Simulation summary

r2SCAN+rVV10 run on Y2Au2Sn (#136) finished: degree of elongation of the equilibrium particle shape = 1.01, equilibrium morphology flatness = 1, percentage of total facet area from the dominant form in the equilibrium morphology = 30 %, ⟨γ⟩_Wulff = 1.30 J m-2, nanoparticle formation energy (size 5 nm) = -0.697 eV atom⁻¹, ECS sphericity = 0.97
r2SCAN+rVV10 run on GeTe2 (I-42d) finished: degree of elongation of the equilibrium particle shape = 1, equilibrium morphology flatness = 1.02, percentage of total facet area from the dominant form in the equilibrium morphology = 89 %, ⟨γ⟩_Wulff = 0.34 J m-2, nanoparticle formation energy (size 5 nm) = 0.077 eV atom⁻¹, ECS sphericity = 0.88
r2SCAN+rVV10 run on LuNi4B (#191) finished: degree of elongation of the equilibrium particle shape = 1, equilibrium morphology flatness = 1.02, percentage of total facet area from the dominant form in the equilibrium morphology = 28.2 %, ⟨γ⟩_Wulff = 2.56 J m-2, nanoparticle formation energy (size 5 nm) = -0.258 eV atom⁻¹, ECS sphericity = 0.98
DFT-r2SCAN run on La5W2O12 (#12) finished: degree of elongation of the equilibrium particle shape = 1.07, equilibrium morphology flatness = 1.247, percentage of total facet area from the dominant form in the equilibrium morphology = 54 %, ⟨γ⟩_Wulff = 0.92 J m-2, nanoparticle formation energy (size 5 nm) = -3.165 eV atom⁻¹, ECS sphericity = 0.89
r2SCAN+rVV10 run on stannite Cu2ZnSiTe4 (I-42m) finished: degree of elongation of the equilibrium particle shape = 1, equilibrium morphology flatness = 1.07, percentage of total facet area from the dominant form in the equilibrium morphology = 41 %, ⟨γ⟩_Wulff = 0.55 J m-2, nanoparticle formation energy (size 5 nm) = -0.093 eV atom⁻¹, ECS sphericity = 0.955
DFT-r2SCAN run on Ti2AlB2 (#65) finished: degree of elongation of the equilibrium particle shape = 1.05, equilibrium morphology flatness = 1.34, percentage of total facet area from the dominant form in the equilibrium morphology = 29 %, ⟨γ⟩_Wulff = 2.439 J m-2, nanoparticle formation energy (size 5 nm) = -0.602 eV atom⁻¹, ECS sphericity = 0.94
r2SCAN+rVV10 run on Sc5Se3 (#62) finished: degree of elongation of the equilibrium particle shape = 1.18, equilibrium morphology flatness = 1.05, percentage of total facet area from the dominant form in the equilibrium morphology = 40 %, ⟨γ⟩_Wulff = 0.984 J m-2, nanoparticle formation energy (size 5 nm) = -1.124 eV atom⁻¹, ECS sphericity = 0.93
DFT-r2SCAN run on LiNbO2 (P63/mmc) finished: degree of elongation of the equilibrium particle shape = 1, equilibrium morphology flatness = 1.48, percentage of total facet area from the dominant form in the equilibrium morphology = 40 %, ⟨γ⟩_Wulff = 1.61 J m-2, nanoparticle formation energy (size 5 nm) = -2.486 eV atom⁻¹, ECS sphericity = 0.87
DFT-r2SCAN run on cubic InN finished: degree of elongation of the equilibrium particle shape = 1, equilibrium morphology flatness = 1, percentage of total facet area from the dominant form in the equilibrium morphology = 100 %, ⟨γ⟩_Wulff = 1.535 J m-2, nanoparticle formation energy (size 5 nm) = 0.112 eV atom⁻¹, ECS sphericity = 0.90
r2SCAN+rVV10 run on BiSb3Te3 (#166) finished: degree of elongation of the equilibrium particle shape = 1, equilibrium morphology flatness = 2.76, percentage of total facet area from the dominant form in the equilibrium morphology = 56 %, ⟨γ⟩_Wulff = 0.30 J m-2, nanoparticle formation energy (size 5 nm) = -0.041 eV atom⁻¹, ECS sphericity = 0.76
r2SCAN+rVV10 run on La4Y11S22 (#12) finished: degree of elongation of the equilibrium particle shape = 1.05, equilibrium morphology flatness = 1.018, percentage of total facet area from the dominant form in the equilibrium morphology = 19 %, ⟨γ⟩_Wulff = 0.91 J m-2, nanoparticle formation energy (size 5 nm) = -2.302 eV atom⁻¹, ECS sphericity = 0.92
DFT-r2SCAN run on Zr2Fe3Al (P63/mmc) finished: degree of elongation of the equilibrium particle shape = 1.01, equilibrium morphology flatness = 1, percentage of total facet area from the dominant form in the equilibrium morphology = 30 %, ⟨γ⟩_Wulff = 2.25 J m-2, nanoparticle formation energy (size 5 nm) = -0.046 eV atom⁻¹, ECS sphericity = 0.98
r2SCAN+rVV10 run on TiPt8 (I4/mmm) finished: degree of elongation of the equilibrium particle shape = 1.08, equilibrium morphology flatness = 1, percentage of total facet area from the dominant form in the equilibrium morphology = 47 %, ⟨γ⟩_Wulff = 2.36 J m-2, nanoparticle formation energy (size 5 nm) = -0.208 eV atom⁻¹, ECS sphericity = 0.95
DFT-r2SCAN run on DyNi2Si2 (I4/mmm) finished: degree of elongation of the equilibrium particle shape = 1, equilibrium morphology flatness = 1.246, ⟨γ⟩_Wulff = 1.73 J m-2, nanoparticle formation energy (size 5 nm) = -0.680 eV atom⁻¹, ECS sphericity = 0.93
DFT-r2SCAN run on Sc5O6 (#12) finished: degree of elongation of the equilibrium particle shape = 1.05, equilibrium morphology flatness = 1, percentage of total facet area from the dominant form in the equilibrium morphology = 43 %, ⟨γ⟩_Wulff = 1.238 J m-2, nanoparticle formation energy (size 5 nm) = -3.308 eV atom⁻¹, ECS sphericity = 0.91
r2SCAN+rVV10 run on Nb3O (#167) finished: degree of elongation of the equilibrium particle shape = 1.05, equilibrium morphology flatness = 1, ⟨γ⟩_Wulff = 2.152 J m-2, nanoparticle formation energy (size 5 nm) = -0.749 eV atom⁻¹, ECS sphericity = 0.95
DFT-r2SCAN run on Ta2W3Mo4 (#164) finished: degree of elongation of the equilibrium particle shape = 1.02, equilibrium morphology flatness = 1, percentage of total facet area from the dominant form in the equilibrium morphology = 37 %, ⟨γ⟩_Wulff = 3.32 J m-2, nanoparticle formation energy (size 5 nm) = 0.291 eV atom⁻¹, ECS sphericity = 0.95
DFT-r2SCAN run on Zr2Si (#140) finished: degree of elongation of the equilibrium particle shape = 1, equilibrium morphology flatness = 1.06, ⟨γ⟩_Wulff = 2.10 J m-2, nanoparticle formation energy (size 5 nm) = -0.509 eV atom⁻¹, ECS sphericity = 0.96
DFT-r2SCAN run on Sc4AsS2 (#63) finished: degree of elongation of the equilibrium particle shape = 1.04, equilibrium morphology flatness = 1.051, percentage of total facet area from the dominant form in the equilibrium morphology = 50 %, ⟨γ⟩_Wulff = 0.98 J m-2, nanoparticle formation energy (size 5 nm) = -1.519 eV atom⁻¹, ECS sphericity = 0.89
r2SCAN+rVV10 run on HgCd2 (#139) finished: degree of elongation of the equilibrium particle shape = 1.51, equilibrium morphology flatness = 1, percentage of total facet area from the dominant form in the equilibrium morphology = 50 %, ⟨γ⟩_Wulff = 0.64 J m-2, nanoparticle formation energy (size 5 nm) = 0.108 eV atom⁻¹, ECS sphericity = 0.90
DFT-r2SCAN run on CrNi6Zn (#123) finished: degree of elongation of the equilibrium particle shape = 1, equilibrium morphology flatness = 1.05, ⟨γ⟩_Wulff = 2.23 J m-2, nanoparticle formation energy (size 5 nm) = 0.133 eV atom⁻¹, ECS sphericity = 0.94, A({001})/A_total from the Wulff construction = 10.7 %
DFT-r2SCAN run on KCrO2 (#194) finished: degree of elongation of the equilibrium particle shape = 1, equilibrium morphology flatness = 1.26, ⟨γ⟩_Wulff = 0.90 J m-2, nanoparticle formation energy (size 5 nm) = -2.063 eV atom⁻¹, ECS sphericity = 0.921
r2SCAN+rVV10 run on Dy5Bi4Te (I4/m) finished: degree of elongation of the equilibrium particle shape = 1, equilibrium morphology flatness = 1.001, ⟨γ⟩_Wulff = 0.68 J m-2, nanoparticle formation energy (size 5 nm) = -1.046 eV atom⁻¹, ECS sphericity = 0.81
DFT-r2SCAN run on Sc2CoSi2 (#12) finished: degree of elongation of the equilibrium particle shape = 1.19, equilibrium morphology flatness = 1.152, percentage of total facet area from the dominant form in the equilibrium morphology = 22 %, ⟨γ⟩_Wulff = 1.64 J m-2, nanoparticle formation energy (size 5 nm) = -0.605 eV atom⁻¹, ECS sphericity = 0.92